* am-Ga2O3, Ga atom (with a share of the trapped electrons; neighbours O at 1.88 and 1.99 Å; H at 1.58 Å; nearest metal Ga at 2.40 Å; 1.0 Å from the defect) at an O vacancy with one H 2.3 Å away (charge -1; as H on metal; the missing O was bonded to 3 Ga; the metals nearest to the vacant site are Ga at 1.0 Å, Ga at 1.7 Å, Ga at 3.0 Å, Ga at 3.5 Å and Ga at 3.6 Å): r²SCAN (remark: a learned potential made the glass; metals trap two of the electrons; includes a lasting rearrangement of the glass) gain ΔNs in sphere-integrated s-state occupation, referenced to the same atom in the defect-free system 0.17
* amorphous In-Ga oxide (In:Ga = 2:1), In atom (with a share of the trapped electrons; neighbours O at 2.20, 2.20, 2.26, 2.27 and 2.42 Å; nearest metal In at 2.84 Å; 3.72 Å from the defect) at interstitial H (charge -1; as a hydroxyl; nearest metals In at 2.5 Å, In at 2.6 Å, In at 2.7 Å, Ga at 2.8 Å and Ga at 3.1 Å): r²SCAN (remark: a learned potential made the glass; metals trap two of the electrons, and in HSE06 such forms are almost never as stable as charge +1; includes a lasting rearrangement of the glass) gain ΔNs in sphere-integrated s-state occupation, referenced to the same atom in the defect-free system 0.11